DFT results

At the LDA level, tetragonal P42/nmc ZrO2 with Ca and Ta substituting 3.12% and 6.25% of the cations, respectively (σ = 0, single SQS configuration, Zr29Ta2CaO64) (remark: not checked against measurements) shows a smallest of the three pseudocubic lattice parameters of 5.040 Å, a bpc (apc ≤ bpc ≤ cpc) of 5.040 Å and a longest pseudocubic lattice constant of 5.101 Å.
According to PBE0-D3(BJ)//ωB97X-D3(BJ), the gas-phase dissociation n-C4H10 → nPr + CH3 (parent molecule: butane) (remark: not checked against measurements) has a bond dissociation energy (BDE) at 0 K of 3.66 eV.
At the r²SCAN-D4/SMD//B3LYP-D4 level, the aqueous cleavage of the Si-O bond of Si(OH)-O at a corner of the prism Si6O9, on the edge between its two triangles, whose other corners bear H (a cluster model of SiO2) by water (helped by H3PO4) (3 added explicit waters, c(etchant) = 1 mol/L, along the associative path) (remark: this method missed its lab check; the change with temperature is unreliable) shows a per-bond log10 TST rate (rate in s⁻¹) for 1 M etchant at T = 80 °C of -1.8 and a per-bond log10 TST rate (rate in s⁻¹) for 1 M etchant at T = 160 °C of -1.3.
At the r²SCAN+rVV10 level, one Li atom on free-standing monolayer 1H-MoS2 with one Mo vacancy (where it lands, in a periodic sheet of 80 atoms) shows a HOMO level, with the atom-side vacuum level as zero of -5.52 eV and a bottom empty electronic level, measured from the vacuum level on the side where the atom sits of -5.19 eV.
According to HSE06, the Al-Cu pair (Al_Si–Cu_i) in low quartz (SiO2) (charge -1, spin 1/2, about C2 symmetry, nucleus: O with 2 Si at 1.59 to 1.65 Å, 3.54 Å from the atom with the most spin, mean of 2 alike) (remark: this charge is never the stable one) has a principal component of A(¹⁷O) with the smallest absolute value of -9.55 MHz, a principal component of A(¹⁷O) with the second-largest magnitude of -9.69 MHz, a principal component of A(¹⁷O) with the largest absolute value of -15.3 MHz and a core contribution to the ¹⁷O Fermi contact term of 1.09 MHz.
At the B2GP-PLYP-D3(BJ)//ωB97X-D3(BJ) level, gaseous Si(NH2) (name: amidosilicon) (remark: not checked against measurements; a ground state's spin is unsure; the ion is at best metastable) shows an adiabatic electron affinity (EA_a) of -0.05 eV and a vertical detachment energy of the anion of 0.22 eV.
According to r²SCAN, an O atom (bonded to 3 In; 3.14 Å from the defect) at an O vacancy (charge +2; the missing O was bonded to 3 In; nearest metals In at 1.7 Å, In at 2.3 Å, In at 2.4 Å, In at 3.1 Å and In at 3.3 Å) in amorphous In-Ga-Zn-O (In:Ga:Zn = 10:1:1) (remark: not checked against measurements; a learned potential made the glass; includes a lasting rearrangement of the glass; without the cell's charged background, about 0.2 eV higher per unit of positive charge; with the core hole its sign may differ) has an initial-state chemical shift of the O 1s binding energy from its mean in the defect-free film of -0.20 eV and a ΔEB(O 1s, initial state) with respect to the same site in the defect-free cell of -0.30 eV.
According to r²SCAN on r²SCAN+rVV10 geometries, Y substituting for Hf paired with an O vacancy at the 180° domain wall on (100) in polar orthorhombic (Pca2₁) HfO2 (same tetragonal distortion in both domains, no polar-layer offset, q = +1, complex at nonpolar parent coordinates (0.5, 0, 0.5) and (0.25, -0.25, 0.75), 3-coordinate O site, 51 Å² of DW per complex, DW motion without O leaving its cation tetrahedron) (remark: not checked against measurements; depends on the cell's width) has an Eb of the pristine domain wall (same wall area) of 0.321 eV.
According to RPBE//rev-vdW-DF2, the reaction IrO(CH2CHCH2)* → Ir(CH2CHCH2)* + O* on Ir(111) (remark: this method puts whole depositions too far uphill) has an energy change of the surface reaction, each species adsorbed on its own of -0.36 eV.
At the DD-RSH-CAM level, the F interstitial (F_i) in diamond cubic Si (Fd-3m) shows a closest fluorine–silicon distance, charge state +1 of 1.72 Å.
At the r²SCAN level, Mg on Ti's site in tetragonal PbTiO3 (P4mm) shows a closest magnesium–oxygen distance, charge state -1 of 2.01 Å and a displacement of Mg from the lattice site in charge state -1 of 0.03 Å.
According to ωB97M-V//ωB97X-D3(BJ), the gas-phase dissociation TaCl4(dmae)⁻ → TaCl3(dmae)⁻ + Cl (dmae: 2-dimethylaminoethoxo) (remark: not checked against measurements) has a ΔE_diss(0 K) of 4.84 eV.
According to B2GP-PLYP-D3(BJ)//ωB97X-D3(BJ), the gas-phase dissociative ionization e⁻ + SiMe3(StBu) → SiMe3 + StBu⁺ (rearranged) + 2 e⁻ (remark: not checked against measurements) has a minimum energy thermochemically required for the reaction at 0 K of 10.16 eV.
At the TASK on r²SCAN+rVV10 geometries level, 2H-WSe2:Ta (P63/mmc, [Ta] = 5.0×10²⁰ cm⁻³, 3.12% of W sites) (bulk layered compound, periodic impurities in the neutral charge state, lattice vectors from r2SCAN+rVV10 before doping, SOC off) (remark: not checked against measurements) shows a free holes per dopant of 1.
At the r²SCAN level, vacancy-mediated F diffusion on the O sublattice in m-HfO2 (path: the lowest for long-range travel within one plane, charge +1) (remark: a rival form or path lies close; not checked against measurements) shows a migration energy Em at ΔV/V0 = -1.5% (hydrostatic) of 2.926 eV, a migration energy Em at ΔV/V0 = +1.5% (hydrostatic) of 2.939 eV, an activation energy for migration under -2% biaxial strain in the (001) plane of 2.848 eV, a diffusion barrier under uniaxial [100] loading, strain -1% of 2.943 eV and a diffusion barrier under uniaxial [100] loading, strain +1% of 2.910 eV.
At the RPBE//rev-vdW-DF2 level, formation of cyclo[C(O)CCHCHCCHCHCH2]* and H* from cyclo[C(O)CCHCH2CCHCHCH2]* on the Rh(211) facet (remark: not checked against measurements) shows an energy change of the surface reaction, each species adsorbed on its own of -0.13 eV.
According to HSE06, P on Sb's site in free-standing monolayer antimonene (buckled honeycomb) (remark: such sites, shapes and spins missed their lab check) has a net spin magnetic moment (q = 0) of 0.0 μ_B, a nearest-neighbor distance of the P atom (to Sb) in the 0 charge state of 2.58 Å and a Bader charge on P (q = 0) of -0.60 e.
According to HSE06 on r²SCAN geometries, 4H-SiC (P63mc) with Sn on 2.78% of the C sites (1.3×10²¹ cm⁻³) (periodic array of neutral dopants, site beside 4 Si (hexagonal), at the undoped r2SCAN lattice, site symmetry 3m, no spin-orbit coupling) (remark: not checked against measurements; another form is close in energy, and other methods may prefer it; the valence band edge is ill-defined) has a doping-induced shift of the lowest sublevel of the split valence band edge of -0.224 eV, a spectral weight (SW) of the lowest of the levels split from the top of the valence band of 76 %, a doping shift ΔEv of the second-lowest-energy component of the split VB edge of 1.407 eV and a second-lowest-sublevel spectral weight of the split valence band edge Ev of 17 %.
According to r²SCAN+rVV10, vacancy-compensated Zn-doped ZrO2 in the antipolar Pbca structure, 6.25% Zn on cation sites, 3.12% V_O on O sites (σ = 0, single SQS configuration, Zr30Zn2O62) has a V/N_cation of 33.59 Å^3.
According to HSE06 ΔSCF on r²SCAN geometries, the Al-C pair (Al_Si–C_Si) in beta-Si3N4 (P63/m) (charge -1, atom: Al with 4 N at 1.83 to 1.86 Å, part of the defect) (remark: such values missed their lab check, which had only other elements) has an Al 2p core-level binding energy shift relative to substitutional Al on the Si site in charge state -1 of 0.14 eV.
At the HSE06 on r²SCAN geometries level, an O atom (bonded to 1 In and 3 Zn; 2.15 Å from the defect) at an O vacancy holding two H (charge +2; as one H on metal and a hydroxyl; the missing O was bonded to 3 In and 1 Zn; nearest metals Zn at 2.1 Å, In at 2.1 Å, In at 2.2 Å, In at 2.7 Å and Zn at 2.8 Å) in In-Zn-O in the amorphous phase (In:Zn at. ratio 1:3) (remark: such values missed their lab check; a learned potential made the glass) shows a ¹⁷O C_Q of 4.79 MHz.
At the r²SCAN level, the nearest metal to an H on metal at an O vacancy holding one H (charge +1) in amorphous In-Ga-Zn-O (In:Ga:Zn = 2:1:1) (remark: such values missed their lab check; a learned potential made the glass; some sites include a lasting rearrangement of the glass) shows a ⁶⁷Zn nuclear quadrupole coupling constant C_Q (mean absolute value, 6 sites with Zn in that position) of 21.2 MHz, a minimum absolute nuclear quadrupole coupling constant C_Q of zinc-67 among 6 sites where that atom is zinc of 15.4 MHz, a largest absolute ⁶⁷Zn quadrupole coupling constant C_Q among 6 sites occupied by Zn of 32.1 MHz and a 1σ spread in the magnitude of C_Q(⁶⁷Zn) across 6 Zn sites of 5.9 MHz.
According to LDA, monoclinic P21/c ZrO2 with 3.12% cation-site Mg doping and 1.56% of O sites vacant for charge compensation (in-plane cell vectors of the polar phase's (001) plane scaled by -2% biaxial strain, own orientation of lowest energy, one special quasi-random Zr31MgO63 cell) (remark: not checked against measurements) has a mean static k value at fixed strain of 18.1, a clamped static out-of-plane κ for the long axis along the film normal and the 2-fold axis in the film plane of 15.6, a one third of the trace of the optical dielectric tensor of 5.24, a smallest principal component of the clamped static dielectric tensor of 15.4, an ε2^S (static, ε1^S ≤ ε2^S ≤ ε3^S, principal values) of 19.0 and a largest principal low-frequency dielectric constant, clamped (fixed strain) of 19.9.
According to PBE0-D3(BJ)/SMD//B3LYP-D4 with no outer waters, the aqueous conversion of [CoCl5(H2O)]²⁻ (octahedral, singlet) to [CoCl5(H2O)]²⁻ (octahedral, quintet) (remark: not checked against measurements; a closed shell was kept, though an open one is lower; a species may have a lower form) has a ΔG⦵ at 25 °C of -28.2 kJ/mol.
According to HSE06, wurtzite AlN doped with 27.1% Sc on the cation sites (σ = 0, single SQS configuration, Al35Sc13N48) has a static relative permittivity εr normal to c at constant strain of 8.97 and a clamped static relative permittivity along the c axis of 11.95.
At the LC-ωPBE-D3(BJ)/SMD//B3LYP-D4 level, the aqueous cleavage of the Ge-O bond of Ge(OH)3-OH by H2O2 (keeping its O-O bond) (3 added explicit waters, c(etchant) = 1 mol/L, along the associative path) (remark: this method missed its lab check; the change with temperature is unreliable) shows a per-bond log10 TST rate (rate in s⁻¹) for 1 M etchant at T = 80 °C of 0.9.
According to harmonic transition-state theory on rev-vdW-DF2, CHCHCHC* → CHCHC* + CH* on Si-terminated Mo3Si(110) (remark: this method missed its lab check on barriers) has a log10 of the rate constant of the forward reaction in s⁻¹ at 200 °C of -1.1, a log10 of the rate constant of the forward reaction in s⁻¹ at 300 °C of 1.3, a log10 of the rate constant of the forward reaction in s⁻¹ at 400 °C of 3.1 and a log10 of the site-normalized backward rate constant in s⁻¹ at unit coverages, 300 °C of 1.6.
According to PBEsol on HSE06 geometries, N on O's site next to N on O's site in alpha-Al2O3 (R-3c) (charge +2, spin 1, about C1 symmetry) (remark: such values missed their lab check; not corrected for spin contamination; values under 150 MHz may be the supercell's) has a spin-spin dipolar zero-field splitting parameter D of 16848 MHz and an absolute value of the rhombic ZFS parameter E (spin-spin part) of 146 MHz.
At the HSE06 ΔSCF on r²SCAN+rVV10 geometries level, an F atom (bonded to C; one of 2 alike) of intact adsorbed CF2 on OH-terminated amorphous InGaZnO4 (6.9 OH nm⁻²) (areal coverage of 0.86 per square nanometer) (remark: not checked against measurements; one small patch, and a learned potential made the glass; the surface is metastable, as it has a lower form; a bond of the surface opens) shows a F 1s binding energy shift relative to F bonded to C in gas-phase CF2 of -4.17 eV.
At the ωB97X-D3(BJ) level, gaseous PbBr2 (name: lead dibromide) shows a harmonic vibrational frequency of mode 1 of 3 (ascending order) of 70 cm^-1, a harmonic vibrational frequency of mode 2 of 3 (ascending order) of 223 cm^-1 and a harmonic vibrational frequency of mode 3 of 3 (ascending order) of 234 cm^-1.
According to HSE06, an O vacancy (charge +1; the missing O was bonded to 3 Ga; nearest metals Ga at 1.8 Å, Ga at 2.0 Å, Ga at 2.5 Å, In at 3.4 Å and Ga at 3.9 Å) in In-Ga-O in the amorphous phase (In:Ga at. ratio 1:1) (remark: not checked against measurements; a learned potential made the glass; it may ionize in a larger cell) has an Eq − ½(E_(q−1) + E_(q+1)) (> 0: charge state q never stable) of 1.29 eV.
At the rev-vdW-DF2 level, HF on Si/Ti-terminated Ti5Si3(0001) (remark: this method missed its lab check on binding energies; the program warned about an electronic state) shows a ΔG_ads (harmonic approximation, 200 °C, 10 Pa) of 0.45 eV, a ΔG_ads (harmonic approximation, 300 °C, 10 Pa) of 0.66 eV and a ΔG_ads (harmonic approximation, 400 °C, 10 Pa) of 0.87 eV.